With r2SCAN, we obtain for La2RhAu (space group Amm2) a plasma energy ħω_p of 4.10 eV, a Fermi-surface rms average of v$_{F}$ of 5.29 ×10⁵ m/s, a resistivity–mean free path product (ρλ) of 16.0 ×10⁻¹⁶ Ω m², a lowest plasma frequency ω$_{p}$ of 3.49 eV, a maximum Drude plasma frequency of 4.38 eV and an electrical resistivity times electron mean free path (ρ·λ) for transport along the best axis of 13.8 ×10⁻¹⁶ Ω m².